DFT results

crystal; system; method; remark; result
hydroxylated α-cristobalite SiO2(101) (single silanols, 4.9 OH/nm²); "reaction O-InEt2* + H2O → O-InEt(OH)* + C2H6 (co-reactant's ligand exchange; following O-H* + InEt3 → O-InEt2* + C2H6; the grafted In is bonded to one O and one OH of the surface), 1.63 nm² cell"; transition-state theory on rev-vdW-DF2//r2SCAN+rVV10; r2SCAN+rVV10 missed its lab check on barriers; "log10(kf/s⁻¹) at 300 °C starting from the adsorbed pre-reaction complex 4.1; log10(kf/s⁻¹) at 400 °C starting from the adsorbed pre-reaction complex 5.3"
hydroxylated (111) surface of bixbyite-type In2O3, bearing 3.4 bridging OH groups per square nanometre; "reaction O-SnBr3* + H2O → O-SnBr2(OH)* + HBr (co-reactant's ligand exchange; following O-H* + SnBr4 → O-SnBr3* + HBr; the grafted Sn is bonded to one O and one OH of the surface), 1.78 nm² cell"; transition-state theory on ωB97M-V//r2SCAN+rVV10; "r2SCAN+rVV10 missed its lab check on barriers; a higher saddle may lie on the way; a lower path may exist; the barrier may be largely the molecule's release from another site; the products lie above the transition state"; lg(k/s⁻¹), adsorbed state → TS, at 400 °C 3.5
Si(111) surface with each topmost Si atom bonded to one Br atom; etch step (*Si)3SiBr + H2O(g) → (*Si)2SiBr(OH) + *SiH (H2O breaking the Si-Si back bond), 1.15 nm² cell; transition-state theory on HSE06-D3(BJ)//r2SCAN+rVV10; "r2SCAN+rVV10 missed its lab check on barriers; a higher saddle may lie on the way"; log₁₀[k(25 °C)/s⁻¹] for reaction from the adsorbed complex -37.7
amorphous-phase Al2O3 with a clean, unfunctionalized surface; "etch step *OH + *OH → *O + H2O(g) (H2O forming from OH and a neighbouring OH; once the site has reacted with 2 HF), at a site with one O that starts bonded to H at 0.97, Al at 1.86 and Al at 1.87 Å, whose 0.97 Å bond breaks, 1.11 nm² cell"; transition-state theory on RPBE//r2SCAN+rVV10; "not checked against measurements; one patch of a glass that a learned potential made; the initial surface may have a lower form; the products lie above the transition state"; "log10 rate constant for passage through the transition state (s⁻¹, T = 25 °C) -9.4; log10 rate constant for passage through the transition state (s⁻¹, T = 250 °C) 0.3; log10 rate constant for passage through the transition state (s⁻¹, T = 600 °C) 5.5"